* InSbGeSe4 [R3m]: r²SCAN+rVV10 directionally averaged hole effective mass (harmonic mean) 0.503 m0